| Formula | Symmetry | Case | Theory | Result |
|---|---|---|---|---|
| shandite-type Pd3S2Tl2 | - | - | G₀W₀@r2SCAN | G0W0 electron lifetime at 2 eV 7.3 fs; mean free path for inelastic scattering of 2 eV electrons at the G0W0 level 5.4 nm; mean free path for inelastic scattering of 5 eV electrons at the G0W0 level 1.1 nm; inelastic lifetime τ of 2 eV holes in the G0W0 approximation 3.8 fs; inelastic scattering length of holes at 2 eV in the G0W0 approximation 0.58 nm |
| C4CaCr4 | I4/m, No. 87 | (310) facet | DFT-r2SCAN | surface formation energy 1.94 J/m2 |
| V5Ge | P42/mmc | wavelength: 633, thickness: 10 | DFT-r2SCAN | CIELAB yellow-blue coordinate b* 0.0; CIELAB chroma 1; solar absorption efficiency of a flat surface 36 %; visible light transmission (VLT) at 10 nm film thickness 17 %; hyperbolic bandwidth 0.00 eV; difference in %R between polarizations (λ = 633 nm) 0 points |
| LaPd5 | P6/mmm, No. 191 | - | DFT-PBEsol | logarithmic average phonon frequency ω_log 8.3 meV; intrinsic London penetration depth 62 nm; coherence length ξ of the defect-free superconductor 253 nm; superconducting gap variation over the Fermi surface 116 %; λ × mean-squared phonon energy 73 meV² |